Simulation summary

When the reaction [C2H2N3]* + Ru(tmm)(CO)3 → [C2H2N3]Ru(tmm)(CO)2* + CO (Ru(tmm)(CO)3 = tricarbonyl(trimethylenemethane)ruthenium) at a full inhibitor layer of 1,2,4-triazole (bound by triazole + OH* → C2H2N3* + H2O; 3.4 per nm²) on amorphous SiO2 with 4.1 OH per nm² (1.45 nm² cell, gas at 10 Pa) is calculated with transition-state theory on r2SCAN+rVV10 (remark: not checked against measurements; an unconfirmed saddle; one patch of a glass that a learned potential made; the slab has a lower form; with estimated vibrations), the common logarithm of the net per-site reaction rate in s⁻¹ at 150 °C, competition from other reactions ignored is -17.0, the common logarithm of the net per-site reaction rate in s⁻¹ at 250 °C, competition from other reactions ignored is -14.1 and the common logarithm of the net per-site reaction rate in s⁻¹ at 350 °C, competition from other reactions ignored is -12.1.